DFT results

formula; system; method; remark; result
CH3C(C)C(CH2)O on the (0001) surface of ruthenium; -; RPBE//rev-vdW-DF2; the same calculation in rev-vdW-DF2 missed its lab check; formation energy relative to CH4(g), H2O(g) and H2(g) 6.00 eV
SiH2OC(CH3)(CHC(CH3)(O))(ads) on Ni(111); -; r2SCAN+rVV10//rev-vdW-DF2; "the same calculation in rev-vdW-DF2 missed its lab check; some starts fell apart, so it may be short-lived"; formation energy relative to CH4(g), H2O(g), SiH4(g) and H2(g) 2.74 eV
atomic O adsorbed on Al-terminated RuAl(100) precovered with 16.7 O per nm²; A = 1.07 nm²; r2SCAN+rVV10//rev-vdW-DF2; "the same calculation in rev-vdW-DF2 missed its lab check on clean surfaces; the surface itself rearranges; the layer rearranges into a lower form than its reference; the layer has a lower arrangement that the search missed"; "E_f (vs. H2O(g), H2(g)) -3.23 eV; E_ads − E_ads(clean surface), positive if weaker -2.28 eV"
H_i defect in amorphous In-Zn oxide, cation ratio In:Zn = 1:2; O of the OH group coordinated to 1 In + 2 Zn, avg. of 9 sites, ε_F at CBM, vs. 1/2 H2; HSE06 hybrid DFT; "a learned potential made the glass; not checked against measurements"; defect formation energy, q = +1 -0.99 eV
F_O defect in a-In-Ga-Zn-O with a cation ratio of In:Ga:Zn = 5:1:6; O site with d(O–Ga) = 1.90 Å, d(O–Zn) = 1.97, 2.12 Å and d(O–In) = 2.11 Å in the defect-free cell, ε_F at CBM, μ = ½E(F2) and ½E(O2); r2SCAN meta-GGA; "a learned potential made the glass; not checked against measurements; one site in one model"; defect formation energy, q = +1 -1.50 eV
CuH on Al-terminated θ-CuAl2(001); -; r2SCAN+rVV10//rev-vdW-DF2; the same calculation in rev-vdW-DF2 missed its lab check; formation energy from bulk Cu and gaseous H2 0.16 eV
CH3NC(CH3)(O)NCH3 on the (111) surface of rhodium; -; RPBE//rev-vdW-DF2; the same calculation in rev-vdW-DF2 missed its lab check; formation energy relative to CH4(g), NH3(g), H2O(g) and H2(g) 7.07 eV
AlH2 on the (111) surface of iridium; -; r2SCAN+rVV10//rev-vdW-DF2; "the same calculation in rev-vdW-DF2 missed its lab check; a bond is so stretched that an adsorbate may be little more than its pieces"; formation energy from bulk Al and gaseous H2 -2.60 eV
interstitial O in amorphous In-Ga-Zn oxide (In:Ga:Zn = 5:1:3); at a site where it rests at charge 0 as a peroxide ion, with O bonded to Zn at 2.02 Å, Zn at 2.10 Å, In at 2.23 Å, and O bonded to Zn at 2.00 Å, In at 2.31 Å, Fermi level at the conduction band minimum, against ½O2; DD-PBE0; "a learned potential made the glass; not checked against measurements, and a related check on crystals missed; a single hole may be bound too weakly; one site in one model"; defect formation energy, q = -1 -0.32 eV
CH3NC(CH2)NCH3(ads) on NiSi2(111) with Si termination; -; r2SCAN+rVV10//rev-vdW-DF2; the same calculation in rev-vdW-DF2 missed its lab check; formation energy relative to CH4(g), NH3(g) and H2(g) 4.04 eV
F_O defect in a-In-Ga-Zn-O with a cation ratio of In:Ga:Zn = 3:2:1; for E_F at the conduction band minimum and ½F2 and ½O2 reservoirs, at the oxygen site formerly bound to gallium at 1.98 and 2.11 Å and indium at 2.12 and 2.19 Å; HISS; "a learned potential made the glass; not checked against measurements; one site in one model"; defect formation energy, q = +1 -0.60 eV
one added water molecule (whole or as two hydroxyls) in amorphous In-Zn oxide (In:Zn = 2:1); at a site beside a void where it rests at charge 0 as two hydroxyls, with O bonded to Zn at 2.05 Å, In at 2.16 Å, In at 2.22 Å, and O bonded to Zn at 1.93 Å, In at 2.12 Å, Fermi level at the conduction band minimum, against water vapour; HSE06 (relaxed in HSE06); "a learned potential made the glass; not checked against measurements, and a related check on crystals missed; without dispersion; one site in one model; the glass itself moved as HSE06 relaxed it"; defect formation energy, q = 0 -0.88 eV
Ta(CH3OH)(NH2) adsorbed on N-terminated ε-TaN(10-11); -; optB88-vdW//rev-vdW-DF2; the same calculation in rev-vdW-DF2 missed its lab check; ΔE_form, energy zero set by solid Ta and CH4, H2O, NH3 and H2 gases -0.86 eV
tailed-C7 adsorbed on Mo(321); tailed-C7: a ring of six bare carbon atoms with a seventh on it; RPBE//rev-vdW-DF2; the same calculation in rev-vdW-DF2 missed its lab check; E_f (vs. CH4(g), H2(g)) 11.23 eV
Al(CH3)3F adsorbed on Al/Rh-terminated RhAl(110); -; r2SCAN+rVV10//rev-vdW-DF2; "the same calculation in rev-vdW-DF2 missed its lab check; some starts fell apart, so it may be short-lived"; ΔE_f [Al(s), CH4(g), HF(g), H2(g) reference] -0.53 eV
substitutional nitrogen impurity (N_O) in low-density (4.75 g cm⁻³) amorphous InGaZnO4; O site, original bond lengths 1.86 Å (Ga) and 1.96, 2.00, 2.07 Å (Zn), Fermi energy at the CBM, relative to ½N2 and ½O2; DD-PBE0; "a learned potential made the glass; not checked against measurements, and a related check on crystals missed; one site in one model"; "defect formation energy, q = +1 7.27 eV; defect formation energy, q = -1 3.42 eV"
Mo(OH)Cl4 adsorbed on Si-terminated hexagonal MoSi2(10-11); -; optB88-vdW//rev-vdW-DF2; "the same calculation in rev-vdW-DF2 missed its lab check; the surface itself rearranges"; ΔE_f [Mo(s), HCl(g), H2O(g), H2(g) reference] -4.37 eV
F_O defect in a-In-Ga-Zn-O with a cation ratio of In:Ga:Zn = 2:1:2; on the oxygen site formerly bound to gallium at 1.94 Å, zinc at 1.98 and 1.99 Å and indium at 2.22 Å, Fermi energy at the conduction band edge, with respect to ½F2 and ½O2; HSE06 hybrid DFT; "a learned potential made the glass; not checked against measurements; one site in one model"; defect formation energy, q = +1 -0.69 eV
Si-terminated C49-TiSi2(021) slab (cell edges a < c < b) with adsorbed CH3CH2CHC; -; optB88-vdW//rev-vdW-DF2; the same calculation in rev-vdW-DF2 missed its lab check; E_f (vs. CH4(g), H2(g)) 3.17 eV
F at an interstitial site in amorphous In-Ga-Zn oxide (In:Ga:Zn = 4:2:3 at. ratio); site of a threefold-coordinated fluoride anion at charge -1, F bound to Zn at 2.03 Å and In at 2.16 and 2.30 Å, E_F at the bottom of the conduction band, with respect to ½F2; DD-PBE0; "a learned potential made the glass; not checked against measurements; one site in one model"; defect formation energy, q = -1 -4.14 eV
one added water molecule (whole or as two hydroxyls) in amorphous In-Ga oxide (In:Ga = 3:1); at a site beside a void where it rests at charge 0 as two hydroxyls, with O bonded to In at 2.08 Å, In at 2.18 Å, and O bonded to Ga at 2.02 Å, In at 2.11 Å, Fermi level at the conduction band minimum, against water vapour; HISS; "a learned potential made the glass; not checked against measurements, and a related check on crystals missed; without dispersion; one site in one model"; defect formation energy, q = 0 -0.65 eV
interstitial O in amorphous In-Ga-Zn oxide (In:Ga:Zn = 1:3:6); at a site where it rests at charge 0 as a peroxide ion, with O bonded to Ga at 2.25 Å, In at 2.27 Å, and O bonded to Ga at 1.92 Å, Zn at 2.03 Å, Zn at 2.27 Å, Fermi level at the conduction band minimum, against ½O2; DD-PBE0; "a learned potential made the glass; not checked against measurements, and a related check on crystals missed; a single hole may be bound too weakly; one site in one model"; defect formation energy, q = -1 -0.23 eV
TaCp(CO)2 adsorbed on Al-terminated Al3Ta(110); -; optB88-vdW//rev-vdW-DF2; "the same calculation in rev-vdW-DF2 missed its lab check; some starts fell apart, so it may be short-lived"; ΔE_f [Ta(s), CH4(g), H2O(g), H2(g) reference] 7.02 eV
C2H5(ads) on (Co,Si)-terminated CoSi(100) (Si precoverage = 15.4 atoms/nm²); A = 1.17 nm²; RPBE//rev-vdW-DF2; "the same calculation in rev-vdW-DF2 missed its lab check on clean surfaces; the surface itself rearranges; the layer rearranges into a higher form than its reference, and a lower one may exist"; "E_f (vs. CH4(g), H2(g)) 0.86 eV; E_ads − E_ads(clean surface), positive if weaker -0.63 eV"
Ni(C2H4)Cl adsorbed on the Al/Ni-terminated NiAl(110) surface; -; r2SCAN+rVV10//rev-vdW-DF2; the same calculation in rev-vdW-DF2 missed its lab check; ΔE_f [Ni(s), CH4(g), HCl(g), H2(g) reference] 0.84 eV
interstitial O near the interface of amorphous HfO2 on amorphous InGaZn4O7; 3.1 Å into the amorphous InGaZn4O7 from interface 1, bonded to 1 Ga + 1 In + 2 Zn at charge 0, bonded to 1 Ga + 1 In + 2 Zn at charge -2, Fermi level at the VBM of amorphous InGaZn4O7, against O2 molecules; r2SCAN meta-GGA; "one site in one model; includes a wider rearrangement of the stack; not checked against measurements"; "formation energy (q = 0) 0.33 eV; formation energy (q = -1) 1.33 eV; formation energy (q = -2) 2.21 eV"
interstitial O2 in a-InGaZnO with In:Ga:Zn = 1:1:4; at a site next to a void, relaxing in charge state 0 to triplet O2 with one O–Zn bond of 2.44 Å and the other O not bonded to any metal, Fermi level at the CBM, relative to O2 gas; DD-PBE0; "a learned potential made the glass; not checked against measurements, and a related check on crystals missed; without dispersion; one site in one model"; "defect formation energy, q = 0 1.09 eV; defect formation energy, q = -1 -0.37 eV; defect formation energy, q = -2 -1.11 eV"
CN adsorbate on Al-terminated γ-TiAl (110); -; RPBE//rev-vdW-DF2; the same calculation in rev-vdW-DF2 missed its lab check; formation energy relative to CH4(g), NH3(g) and H2(g) 2.17 eV
interstitial N2 in amorphous Ga-Zn-O (Ga:Zn = 1:1); at the edge of a void, where it stays intact as N2 at net charge 0, neither N attached to a metal, electron chemical potential at the CBM, N2 gas reservoir; HSE06 hybrid DFT; "a learned potential made the glass; not checked against measurements; without dispersion; one site in one model"; defect formation energy, q = 0 1.04 eV
interstitial H near the interface of amorphous Al2O3 on amorphous SiO2; 4.9 Å into the amorphous Al2O3 from interface 2, bonded to 1 O at charge +1, bonded to 2 Al at charge -1, Fermi level at the VBM of amorphous Al2O3, against H2 molecules; HSE06 hybrid DFT; "one site in one model; includes a wider rearrangement of the stack; not converged with the cell's size; not checked against measurements"; formation energy (q = -1) 4.19 eV
SiClI* on Si-terminated IrSi(011) (setting with b < a < c); -; r2SCAN+rVV10//rev-vdW-DF2; the same calculation in rev-vdW-DF2 missed its lab check; formation energy relative to HCl(g), SiH4(g), HI(g) and H2(g) -3.63 eV
self-trapped holes (a peroxide at charge +2) in amorphous In-Ga oxide (In:Ga = 2:1); on atoms within a few Å of an O site at the top of the valence band, originally bonded to Ga at 1.81 Å, In at 2.08 Å, In at 2.14 Å, Fermi level at the conduction band minimum, against the perfect film; r2SCAN meta-GGA; "a learned potential made the glass; not checked against measurements, and a related check on crystals missed; one site in one model"; defect formation energy, q = +2 1.94 eV